Calculated properties

[PBE] iron(II) oxide in P4_2/mmc, tetragonal (remark: not the ground state): net magnetic moment μ = 1.07 μB per atom
[LDA] MnFe2Ni3 in P4/mmm, tetragonal, -1.6% (001) biaxial strain: net magnetic moment μ = 0.92 μB per atom
[PBEsol] Sr2ZrRuO6 in I4/m, tetragonal, uniaxial strain ∥ [100]: +1.2%: net magnetic moment μ = 0.20 μB per atom
[PBEsol] hexagonal close-packed nickel, under an applied pressure of 4.5 GPa: net magnetic moment μ = 0.63 μB per atom [experiment: Ni (Fm-3m) at ambient pressure: saturation moment per atom = 0.6 μB (bulk)]